{"compound": "Ag2CdSiSSe3", "space_group": "Cm", "system": "Na substituting for Cd, 1 in 4", "method": "DFT (r2SCAN)", "a [Å]": 8.249, "lattice parameter b [Å]": 8.261, "cell length c [Å]": 7.119, "mean distance between the dopant and its 4 nearest neighbours [Å]": 2.795, "ΔV/V (per-atom volumes) [%]": 0.323}
{"compound": "SrLaAuIn", "space_group": "F-43m", "method": "vdW-DF2", "electronic DOS in a window of about ±0.4 eV centered on the Fermi energy [states/eV per atom]": 0.718}
{"compound": "Y7Pd2Se2", "space_group": "Imm2", "system": "(010) face, t_film = 22.7 Å", "method": "hybrid DFT (HSE06)", "electronic DOS in a window of about ±0.2 eV centered on the Fermi energy [states/eV per atom]": 0.711}
{"compound": "ordered Mg0.75Zn0.25O", "space_group": "P4/nmm", "system": "(100) face, t_film = 4.5 Å", "method": "PBEsol+D3(BJ)", "remark": "doubtful: it includes the strain energy of another functional's geometry", "surface energy σ [J m-2]": 2.97}
{"compound": "IrRhZn4Si2", "system": "(11-20) film, about 8 Å thick", "method": "v2-sregTM", "electronic DOS in a window of about ±0.2 eV centered on the Fermi energy [states/eV per atom]": 0.303}
{"compound": "Ta4Mo3", "space_group": "C2/m", "method": "hybrid DFT (HSE06)", "electronic DOS in a window of about ±0.2 eV centered on the Fermi energy [states/eV per atom]": 0.574}
{"compound": "Ca3STe2", "space_group": "P63/mmc", "system": "neutral Te on the S site, vs. pure elements, 36 atoms/cell", "method": "SCAN+rVV10", "remark": "doubtful: it includes the strain energy of another functional's geometry", "E_f [eV]": 0.93}
{"compound": "Ti2V2Mn", "space_group": "I4/mmm", "method": "MACE-MPA-0 (machine-learned potential)", "volume [Å³/atom]": 14.0}